DFT results

amorphous MoO3 with 4.1 OH per nm² (a model of molybdenum's native oxide), tetrakis(tert-butoxo)hafnium adsorbed, 1.46 nm² cell, gas at 10 Pa by transition-state theory on r2SCAN+rVV10 (remark: not checked against measurements; one patch of a glass that a learned potential made) => log10 of the equilibrium site occupancy (fraction of sites) by the intact molecule at 250 °C, neglecting reactions -6.1
gaseous GeH3(OtBu), name: (tert-butoxy)germane by r2SCAN-D4//ωB97X-D3(BJ) (remark: not checked against measurements; the ion is at best metastable) => EA_ad -0.45 eV, vertical detachment energy (VDE) of the anion 1.26 eV
wurtzite GaN with Y on 25% of the cation sites, stress-free, one quasi-random Ga36Y12N48 cell by r2SCAN+rVV10 (remark: not checked against measurements) => kt2 (electromechanical coupling) 8.3 %
the gas-phase ion-pair formation e⁻ + SiH2(SiMe3) → SiH(SiMe3)⁺ + H⁻ + e⁻ by CCSD(T)//ωB97X-D3(BJ) (remark: not checked against measurements) => 0 K thermochemical threshold energy 9.94 eV
anatase-phase TiO2 in which 2 In and 2 Ta replace Ti atoms in a cell of 8 formula units, lowest-energy configuration found, relaxed to zero stress, space group P-1, parent anatase axes with a ≤ b by DFT (LDA) (remark: the same calculation in r2SCAN+rVV10 missed its lab check) => soft phonon frequency for polarization along a 110 cm-1, wavenumber of the soft transverse optical phonon polarised along b 44 cm-1, soft-mode frequency along the c axis 351 cm-1, soft-mode fraction of the ionic dielectric constant along a 0.60, fractional soft-mode contribution to ε_ion along b 0.26, ratio of the soft-mode dielectric strength to the ionic permittivity along c 0.15
diamond cubic Si (Fd-3m), S-B pair (S(Si)–B(Si)), q = +1, C3v by DFT (r2SCAN) => B–Si separation averaged over 3 neighbours of the defect's boron atom (64-site supercell, single-k-point sampling) 2.046 angstrom, S–Si separation averaged over 3 neighbours of the defect's sulfur atom (64-site supercell, single-k-point sampling) 2.335 angstrom, total spin magnetic moment 0 μB
H_i near the a-Al2O3/a-SiO2 interface, z = 1.5 Å into a-SiO2 (z = 0 at interface 2), nearest bonded atoms 1 O at q = +1 and 1 Al at q = -1 by HISS (remark: one site in one model; the H stays a proton, with its electrons on the stack's own atoms; the same calculation in HSE06 missed its lab check) => effective correlation energy U (negative for negative-U behavior), charge state 0 -2.77 eV
gas-phase dissociation CoCl2(SMe2) → CoCl2 + Me2S by B2GP-PLYP-D3(BJ)//ωB97X-D3(BJ) (remark: not checked against measurements) => energy required to break the bond at T = 0 K 1.02 eV
HfF4(100) slab, reaction Hf(CH3COO)2* + F* + CH3COOH(g) → Hf(CH3COO)3* + HF(g) at a top Hf atom (originally bonded to 6 F), in-plane supercell area: 1.52 nm2 by HSE06-D3(BJ)//r2SCAN+rVV10 (remark: not checked against measurements) => reaction energy of ligand uptake -0.36 eV
second intermediate in the aqueous cleavage of the Si-O bond of Si(OH)3-OGa(OH)2(H2O) (a cluster model of a silicate of Ga) by acid hydrolysis with H3O⁺, 3 further explicit waters, etchant at 1 mol/L, associative path; at this point: adduct by ωB97M-V/SMD//B3LYP-D4 => Wiberg bond index (WBI) for the Si-O bond to the departing group 0.40, charge of the central Si in Knizia's intrinsic atomic orbital scheme 1.89 e, net atomic charge of the leaving O from IAO population analysis -0.81 e
β-ZrF4(-111) slab, reaction Zr* + 4 F* + 2 HCl(g) → Zr vacancy + ZrF2Cl2(g) + 2 HF(g) at a top Zr atom (originally bonded to 6 F), in-plane supercell area: 1.80 nm2 by ωB97M-V//r2SCAN+rVV10 (remark: r2SCAN+rVV10 missed its lab check on which materials etch) => overall reaction energy per removed atom 3.18 eV
amorphous mixed oxide of indium, gallium and zinc in the atomic proportions 2:1:3, In atom (bonded to 6 O at 2.12 to 2.28 Å), sample 1, generated by quenching, no defect introduced by LAK on r2SCAN geometries (remark: such values missed their lab check, which had only other elements; a learned potential made the glass) => quadrupole coupling constant C_Q of ¹¹⁵In -192 MHz
isolated neutral Mg–Hg atom pair, lowest electronic state found, relative to the separated-atom limit by scalar-relativistic ωB97M-V (remark: not checked against measurements) => interatomic potential at 1.2 Å 54.37 eV, interatomic potential at 1.3 Å 36.62 eV, interatomic potential at 1.4 Å 25.01 eV, interatomic potential at 1.5 Å 17.34 eV, interatomic potential at 1.6 Å 12.17 eV, interatomic potential at 1.8 Å 6.132 eV
C interstitial at the asymmetric 22° (10 -9 -1 7)/(5 -11 6 7) grain boundary in hcp Ru, site ranked 2 of 101 by stability with a machine-learned interatomic potential (1 = most stable), 0.84 solute atoms/nm² by DFT-PBEsol (remark: not checked against measurements; the solute changed the boundary's structure; includes a gain of the host's own) => segregation energy E_seg, referenced to the lowest-energy site in bulk Ru (negative means segregation is favorable) -1.85 eV
isolated slab with 5 metal-atom layers built from bulk P42/nmc HfO2 in the (101) orientation, (a, b, c) = (3.6, 3.6, 5.2) Å for indexing, 2:1 F-for-O exchange on both faces, 4 O replaced per face per 45 Å² cell by r2SCAN on r2SCAN+rVV10 geometries (remark: not checked against measurements) => E(parent bulk) − E(monoclinic P21/c bulk) 147.5 meV per cation
Mo((CH3)3CN)(NH2)* dissociation to Mo(NH2)* + (CH3)3CN* on β-Mo2N(001) (Mo/N-terminated) by harmonic transition-state theory on RPBE//rev-vdW-DF2 (remark: the program warned about an electronic state) => base-10 logarithm of the forward reaction rate constant in s⁻¹ at 200 °C -5.5, base-10 logarithm of the forward reaction rate constant in s⁻¹ at 300 °C -2.4, base-10 logarithm of the forward reaction rate constant in s⁻¹ at 400 °C -0.2
a-GaZnO (Ga:Zn = 2:1), O atom (bonded to 2 Ga and 1 Zn at 1.84 to 1.97 Å), sample 2, generated by quenching, no defect introduced by HSE06 on r2SCAN geometries (remark: such values missed their lab check; a learned potential made the glass) => ¹⁷O quadrupolar coupling constant C_Q 5.44 MHz
B-alloyed layered hexagonal AlN (buckling fixed at zero) with an overall B cation fraction of 8.33% and layer-by-layer dopant filling of contiguous basal planes, variable-cell relaxation to zero stress, Al44B4N48 supercell by HSE06 on r2SCAN+rVV10 geometries (remark: not checked against measurements) => highest occupied level relative to that of the wurtzite phase, aligned at the anions 0.53 eV, conduction-band offset relative to the wurtzite phase, aligned at the anions -0.24 eV
CuAl (C2/m), chemical (antisite) disorder, direction-averaged, atomic motion neglected, long-range order 0.50, ordered limit 1, random limit 0 by LDA + Kubo-Greenwood on PBEsol geometries (remark: not checked against measurements; not fully relaxed) => residual resistivity ρ_0 37.8 μΩ cm
isolated neutral O–Ba atom pair, head-on impact, CM-frame energies, lowest electronic state obtained by scalar-relativistic Hartree-Fock (remark: not checked against measurements) => distance of closest approach at 1000 eV 0.4783 angstrom, distance of closest approach at 3000 eV 0.3123 angstrom
Si0.5Ge0.5(100)(2×1) with one H on each dimer atom and 2.4 HF per nm² adsorbed onto it, reaction HF(g) → HF(surface, split or whole), in-plane supercell area: 1.23 nm2 by RPBE//r2SCAN+rVV10 (remark: r2SCAN+rVV10 missed its lab check on metals; a rebuilt layer, which a real surface needn't reach; one random arrangement of the alloy) => integral reaction energy at this coverage, averaged from zero coverage -1.01 eV, interval-averaged reaction energy (coverage from 1.6/nm² to the current coverage) -1.40 eV
TiAl3 (I4/mmm), H(i) migration, tunneling neglected, fastest direction, which lies in the (001) plane, at 1 bar H2, assuming a dilute solution and no compound formation by r2SCAN+rVV10 + harmonic transition-state theory on rescaled r2SCAN geometries and vibrations (remark: not checked against measurements) => log10 P (permeability in atoms/m/s, T = 100 °C) 11.6, log10 P (permeability in atoms/m/s, T = 400 °C) 15.0, log10 P (permeability in atoms/m/s, T = 800 °C) 16.6
O vacancy near an interface of the HfO2/SiO2/Si(001) stack, 1.6 Å into the amorphous HfO2 from interface 2, the first interface of SiO2 with HfO2, at a site bonded to 3 Hf, Fermi level at the VBM of Si, against O2 molecules by HISS (remark: one site in one model; the defect moves or rebonds away from this site; not checked against measurements) => E^f (q = 0) 5.80 eV
gas-phase ion-pair formation e⁻ + HiPr-amd → iPr-amd⁺ (rearranged) + H⁻ + e⁻, parent molecule: N,N'-diisopropylacetamidine by PBE0-D3(BJ)//ωB97X-D3(BJ) (remark: not checked against measurements) => 0 K thermochemical threshold energy 8.94 eV